Calculated properties

DFT-LDA gives Ca6AlGa3As8 (P1) a mixing energy relative to Ca3Al2As4 and Ca3Ga2As4 in the C2/c structure of -0.016 meV atom⁻¹.